DFT results

[HSE06 on r²SCAN geometries] amorphous oxide of Ga and Zn in the atomic ratio 1:1, Zn atom (bonded to 5 O; 2.60 Å from the defect) at interstitial H (charge +1; as a hydroxyl; nearest metals Zn at 2.5 Å, Ga at 2.5 Å, Zn at 2.5 Å, Zn at 2.6 Å and Ga at 2.8 Å) (remark: such values missed their lab check; a learned potential made the glass; includes a lasting rearrangement of the glass; the sign means little, as η is near 1): C_Q (e²qQ/h) of ⁶⁷Zn = 19.5 MHz
[DFT-r2SCAN] amorphous oxide of In and Zn in the atomic ratio 1:3, Zn atom (bonded to 4 O; to 5 O without the defect; 2.28 Å from the defect) at an O vacancy (charge +2; the missing O was bonded to 1 In and 3 Zn; nearest metals Zn at 2.3 Å, In at 2.3 Å, Zn at 2.6 Å, Zn at 2.7 Å and Zn at 2.7 Å) (remark: such values missed their lab check; a learned potential made the glass): C_Q (e²qQ/h) of ⁶⁷Zn = 15.5 MHz, electric field gradient asymmetry parameter = 0.45
[LAK on r²SCAN geometries] amorphous oxide of In and Zn in the atomic ratio 1:5, Zn atom (bonded to 4 O; 3.28 Å from the defect) at an O vacancy (charge +2; the missing O was bonded to 4 Zn; nearest metals Zn at 2.0 Å, Zn at 2.1 Å, Zn at 2.3 Å, Zn at 2.5 Å and Zn at 3.3 Å) (remark: such values missed their lab check; a learned potential made the glass; includes a lasting rearrangement of the glass; the sign means little, as η is near 1): C_Q (e²qQ/h) of ⁶⁷Zn = 13.0 MHz
[LAK on r²SCAN geometries] amorphous oxide of Ga and Zn in the atomic ratio 1:2, Zn atom (bonded to 4 O; 3.29 Å from the defect) at interstitial H (charge -1; as H on metal; nearest metals Zn at 1.6 Å, Zn at 2.0 Å, Zn at 2.7 Å, Zn at 2.9 Å and Zn at 3.0 Å) (remark: such values missed their lab check; a learned potential made the glass; usually not the lowest form at this charge; includes a lasting rearrangement of the glass): C_Q (e²qQ/h) of ⁶⁷Zn = 22.6 MHz
[DFT-r2SCAN] amorphous InGaZnO_x (In/Ga/Zn molar ratio 2/1/3), Zn atom (bonded to 4 O; 3.94 Å from the defect) at an O vacancy (charge 0; the missing O was bonded to 2 In and 1 Zn; nearest metals In at 1.7 Å, In at 2.2 Å, Zn at 2.4 Å, In at 3.0 Å and In at 3.1 Å) (remark: such values missed their lab check; a learned potential made the glass): C_Q (e²qQ/h) of ⁶⁷Zn = -13.6 MHz, electric field gradient asymmetry parameter = 0.52
[DFT-r2SCAN] amorphous oxide of Ga and Zn in the atomic ratio 1:5, Zn atom (bonded to 4 O at 1.91 to 2.02 Å), pristine structure from quench run 5 (remark: such values missed their lab check; a learned potential made the glass; the sign means little, as η is near 1): C_Q (e²qQ/h) of ⁶⁷Zn = -22.0 MHz, electric field gradient asymmetry parameter = 0.93
[HSE06 on r²SCAN geometries] amorphous oxide of In and Zn in the atomic ratio 1:2, Zn atom (bonded to 5 O at 1.99 to 2.22 Å), pristine structure from quench run 3 (remark: such values missed their lab check; a learned potential made the glass; the sign means little, as η is near 1): C_Q (e²qQ/h) of ⁶⁷Zn = -17.0 MHz